Computed values

[optB88-vdW//rev-vdW-DF2] reaction Ir(EtCp)(cod)* → Ir(cyclo[CCH2CH2CHCHCH2CH2CH])(EtCp)* + H* on Ir(111) precovered with 3.7 CO per nm², 1.61 nm² cell, cod: 1,5-cyclooctadiene (remark: the same calculation in rev-vdW-DF2 missed its lab check on clean surfaces' barriers; it binds differently on the clean surface): transition-state destabilisation relative to the clean surface, both energies referenced to the gas (positive = less stable) = -0.14 eV